r2SCAN gives orthorhombic CaSn2O4 (space group Imma, No. 74) a theoretical smallest valence-to-conduction band separation at the same k-point of 2.17 eV and a theoretical fundamental gap including spin–orbit effects of 1.83 eV.